DFT results

r²SCAN+rVV10 run on Si(100)-(2×1), with one F on each dimer atom, etch step (*Si)2(*SiF)SiF + H2O(g) → (*Si)2(*SiF)Si(OH) + HF(g) (H2O replacing F), 1.18 nm² cell (remark: not checked against measurements) finished: pre-reaction adsorption energy (negative = favorable) = -0.61 eV, relative energy of the separated products (separated reactants = 0) = 0.29 eV, relative energy of the adsorbed product state (separated reactants = 0) = -0.28 eV, E_des of the gaseous product = 0.57 eV